{"compound": "clean Si(001)-2×1", "system": "reaction BH3(g) → BH2* + H* (dissociative adsorption; BH2 goes to the As atom and H to the Si atom) at the two atoms of one dimer (bare Si and bare As), 2.36 nm² cell", "method": "r²SCAN+rVV10", "remark": "the saddle may be that of another motion", "B-As distance at the transition state (a bond that the reaction forms) [Å]": 1.95, "H-Si distance at the transition state (a bond that the reaction forms) [Å]": 1.50, "B-H distance at the transition state (a bond that the reaction breaks) [Å]": 2.58, "lower bound on the transition state's imaginary frequency [cm-1]": 195}